Computed values

Na4PuHf3S8 in R-3m | r2SCAN | formation energy -1.72 eV per atom
RuIrSi2 in Cm | r2SCAN | formation energy -0.59 eV per atom
NaSbH2Cl8 in C2/m | r²SCAN+rVV10 | formation energy -1.05 eV per atom
HfTa2Al2 in P4/mbm | r2SCAN | formation energy -0.29 eV per atom
NaCl-type PaP | r2SCAN | formation energy -1.46 eV per atom
NiAu7 in Fm-3m | r2SCAN | formation energy 0.07 eV per atom
HfFeSi2 in Pnma | r2SCAN | formation energy -0.54 eV per atom
KLuCr2O8 in P-3m1 | r2SCAN | formation energy -2.39 eV per atom
C2H7I3N2O2 in P2_1/c | r²SCAN+rVV10 | formation energy -0.49 eV per atom
K3Ce2PrS6 in C2/m | r²SCAN+rVV10 | formation energy -2.14 eV per atom
FeBPO4(OH)2 in P3_221 | r²SCAN+U | formation energy -2.04 eV per atom
HfCuIn in Cmcm | r2SCAN | formation energy -0.20 eV per atom
MgAg4Sn in C2/m | r2SCAN | formation energy -0.06 eV per atom
Rb2Zr6O13 in C2/m | r2SCAN | formation energy -3.43 eV per atom
half-Heusler TaCoSn | r2SCAN | formation energy -0.25 eV per atom
Sc9In2Al in P4/mmm | r2SCAN | formation energy -0.33 eV per atom
MnPa2SeS4 in C2/m | r2SCAN | formation energy -1.65 eV per atom
K3Cu8S6 in C2/m | r2SCAN | formation energy -0.61 eV per atom
Cr3Al8 in C2/m | r2SCAN | formation energy -0.16 eV per atom
CmSCl in P2_1/c | r²SCAN+rVV10 | formation energy -2.44 eV per atom
manganic phosphate in C2/c | r²SCAN+U | formation energy -2.28 eV per atom
CoGeOSe in Pca21 | r2SCAN | formation energy -0.63 eV per atom
YPuO4 in P4/mmm | r²SCAN+U | formation energy -3.49 eV per atom
PbC4NH5S2 in P-1 | r2SCAN | formation energy -0.13 eV per atom
RbSrYCl6 in P-31c | r²SCAN+rVV10 | formation energy -2.68 eV per atom
ZrFe2Zn20 in Fd-3m | r2SCAN | formation energy -0.12 eV per atom
Ca2PtCu3Ga4 in P-4m2 | r2SCAN | formation energy -0.49 eV per atom
Mg5Rh2 in Ibam | r2SCAN | formation energy -0.33 eV per atom
Ni2RuIr in I-4m2 | r2SCAN | formation energy 0.01 eV per atom
Rb2PaUTe4 in P2/m | r²SCAN+rVV10 | formation energy -1.19 eV per atom
Sr2YUO6 in P21/c | r²SCAN+U | formation energy -3.61 eV per atom
KLiS2O7 in P-1 | r2SCAN | formation energy -1.80 eV per atom